First-principles data

| crystal | symmetry | case | functional | result |
|---|---|---|---|---|
| monoclinic calcium zirconium hafnium oxide CaZrHf₂O₇ | C2, monoclinic | +2% biaxial strain parallel to (001), zero out-of-plane strain | r²SCAN | strain energy per atom 10.52 meV per atom; average in-plane stress (tensile positive) 5.296 GPa |
| SnSi3 | P-3m1 | +1.5% uniaxial strain along [0001] | PET-OMAD-S (machine-learned potential) | strain energy per atom 2.265 meV per atom; axial stress under uniaxial loading (tensile positive) 1.990 GPa |
| hexagonal molybdenum ditelluride | - | -0.5% [1-100] uniaxial strain | rVV10 | strain energy per atom 0.213 meV per atom; axial stress under uniaxial loading (tensile positive) -0.517 GPa |
| triclinic CsRb₃H₄Se₄ | P1, triclinic | -3% [100] uniaxial strain, lateral dimensions fixed | r²SCAN | strain energy per atom 2.934 meV per atom; axial stress under uniaxial loading (tensile positive) -1.087 GPa |
| tetragonal intermetallic TaPd₂Ni | P4/mmm, tetragonal | (001)-plane biaxial strain: -2.4% | PET-OMat-S (machine-learned potential) | strain energy per atom 12.47 meV per atom; average in-plane stress (tensile positive) -5.901 GPa |
| trigonal indium gallium phosphide InGaP₂ | P3m1, trigonal | -0.75% [1-100] uniaxial strain | PBEsol | strain energy per atom 0.479 meV per atom; axial stress under uniaxial loading (tensile positive) -0.789 GPa |
| rhombohedral Al₅As₂P₃ | R3m, rhombohedral | +1.5% biaxial strain parallel to (0001), zero out-of-plane strain | GFN1-xTB (tight binding) | strain energy per atom 4.822 meV per atom; average in-plane stress (tensile positive) 2.302 GPa |
| ScInSe2 | P63/mmc | +1% biaxial strain in the (0001) plane | PET-OMat-S (machine-learned potential) | strain energy per atom 1.253 meV per atom; average in-plane stress (tensile positive) 0.769 GPa |
| rhombohedral Ge₄SSeTe₂ | R3m, rhombohedral | (0001)-plane biaxial strain: -0.5% | r²SCAN | strain energy per atom 0.366 meV per atom; average in-plane stress (tensile positive) -0.463 GPa |
| Mg8Cu2AlZn | P422 | +1% uniaxial strain along [001], other dimensions held | SevenNet-l3i5 (machine-learned potential) | strain energy per atom 0.535 meV per atom; axial stress under uniaxial loading (tensile positive) 0.869 GPa |
| rhombohedral cadmium zinc telluride Cd₃Zn₂Te₅ | R3m, rhombohedral | +3% [11-20] uniaxial strain | PET-OMat-S (machine-learned potential) | strain energy per atom 3.793 meV per atom; axial stress under uniaxial loading (tensile positive) 1.203 GPa |
| rhombohedral Sn₂Ge₃SiN₈ | R3m, rhombohedral | +0.75% [0001] uniaxial strain | PBEsol | strain energy per atom 0.755 meV per atom; axial stress under uniaxial loading (tensile positive) 2.975 GPa |